First-principles data

HSE06 gives a pair made of Ga-site Li and Ga-site Mg in wurtzite GaN [P63mc, No. 186] (lowest-energy configuration for each charge state) (remark: not checked against measurements) a ΔE^f (q = -1, E_F = E_v, hydrostatic, ΔV/V_0 = -1.5%) of 113 meV, a ΔE^f (q = -1, E_F = E_v, hydrostatic, ΔV/V_0 = +1.5%) of -125 meV, a formation energy at -2% (001) biaxial strain relative to the unstrained crystal, charge state -1, Fermi level at the valence band maximum of 196 meV, a formation energy at +2% (001) biaxial strain relative to the unstrained crystal, charge state -1, Fermi level at the valence band maximum of -450 meV, a strain-induced shift in formation energy for the lowest-energy defect orientation, uniaxial stress along [100], -1% strain, q = -1, E_F = E_VBM of -12 meV and a strain-induced shift in formation energy for the lowest-energy defect orientation, uniaxial stress along [100], +1% strain, q = -1, E_F = E_VBM of -104 meV.